| crystal | space group | case | expt. | theory | remark | result |
|---|---|---|---|---|---|---|
| MoNb<sub>2</sub>Ta<sub>2</sub>P<sub>5</sub> | P-6m2, hexagonal | - | - | SCAN | - | density of states N(E) averaged over approximately E<sub>F</sub> ± 0.2 eV 0.251 states/eV per atom |
| Cd<sub>3</sub>SnTe<sub>4</sub> | I-42m, tetragonal | - | - | DFT (LDA) | doubtful: the cell is unstable against strain in DFT | elastic constant C<sub>11</sub> 47.78 GPa; elastic constant C<sub>12</sub> 38.88 GPa; elastic constant C<sub>13</sub> 38.10 GPa; elastic constant C<sub>33</sub> 49.05 GPa; elastic constant C<sub>44</sub> -15.06 GPa |
| Mg3ZnO4 | Pmm2 | - | - | hybrid DFT (HSE06) | - | calculated minimum direct band gap 4.553 eV |
| MnBaO<sub>2</sub> | Cmcm, orthorhombic | - | - | DFT (PBEsol) | - | K<sub>0</sub> 82 GPa |
| MoIr | Cmmm | - | MoIr (Pmma): band gap 0 eV (a metal, no gap) | rev-vdW-DF2 | - | calculated bandgap 0.00 eV |
| Ni4SnSiO8 | F-43m | - | - | DFT (PBEsol) | - | K<sub>0</sub> 194 GPa |
| Au<sub>4</sub>Ti | I4/m, tetragonal | under uniaxial strain of +0.75% in the [100] direction | - | r2SCAN+SOC | - | density of states N(E) averaged over approximately E<sub>F</sub> ± 0.2 eV 0.614 states/eV per atom |
| ZrSi<sub>2</sub>C<sub>3</sub> | Imm2, orthorhombic | -1.2% (100) biaxial strain | - | DFT (r2SCAN) | - | E<sub>strain</sub> 5.314 meV/atom; avg. in-plane stress (+ = tension) -5.853 GPa |
| CsRbAu2 | P4/mmm | - | - | DFT (PBEsol) | - | K<sub>0</sub> 16 GPa |
| Hf<sub>2</sub>NaN<sub>3</sub> | P-3m1, trigonal | +0.5% (0001) biaxial strain | - | DFT (r2SCAN) | without LO-TO splitting | highest phonon wavenumber at q = 0 (without LO–TO splitting) 646 cm⁻¹ |
| PdCd2Ga | Fmmm | - | - | hybrid DFT (HSE06) | - | cell volume per atom 18.3 Å³/atom |
| SnMgGe<sub>2</sub>O<sub>6</sub> | R3, rhombohedral | - | - | DFT (LDA) | doubtful | reciprocal of the direction-averaged inverse hole effective mass 0.838 m0 |